DFT results

When PbGa4Te7 (P-3m1) is calculated with LDA, the N(E) within ~0.4 eV of E_F is 0.430 states/eV per atom.